ordered Pb<sub>4</sub>MgTe<sub>2.5</sub>S<sub>0.5</sub>Se<sub>2</sub> (Amm2, #38) by DFT (r2SCAN) -> m<sub>h</sub>* (harmonic average over directions) 0.194 m0
SnSiS2Te2 (P21) by r2SCAN+D3(BJ) -> mean interatomic distance between tin and its 2 nearest neighbouring atoms 2.449 angstrom
Ag<sub>3</sub>CuGa<sub>4</sub>Pt<sub>8</sub> (Immm, #71) by DFT (r2SCAN) -> average volume per atom 15 Å³/atom
CGaMo<sub>2</sub> MAX phase, substitutional Na impurity at the Mo site (NaMo), 1 in every 16 substituted by HISS -> mean density of states in a window of roughly ±0.4 eV centred on E<sub>F</sub> 0.368 states/eV per atom